Computed values

Calculations on monoclinic Pd5Ag (No. 12) with DFT-r2SCAN yield a lattice constant a of 4.838 Å, a lattice constant b of 8.334 Å, a lattice constant c of 4.844 Å, a density of 11.59 g/cm³, a mean distance to the nearest neighbour of 2.764 Å and a β of the conventional cell of 110.1 °.
Calculations on ZnY2GeN4 (I-42m) with DFT-PBEsol yield a lattice constant a of 4.947 Å, a lattice constant c of 9.496 Å, a density of 5.315 g/cm³ and a mean distance to the nearest neighbour of 2.014 Å.
Calculations on NbOBr2I (C2) with rev-vdW-DF2 yield a lattice constant a of 13.57 Å, a lattice constant b of 3.871 Å, a lattice constant c of 11.78 Å, a density of 4.770 g/cm³, a mean distance to the nearest neighbour of 2.301 Å and a β of the conventional cell of 117.1 °.
Calculations on orthorhombic Ta4Au (No. 69) (biaxial ε∥ = -0.8%, (001) plane) with DFT-r2SCAN yield a lattice constant a of 3.419 Å, a lattice constant b of 4.532 Å, a lattice constant c of 22.93 Å, a density of 17.21 g/cm³, a mean distance to the nearest neighbour of 2.838 Å and a shortest distance from Au to its first shell of neighbours of 2.838 Å.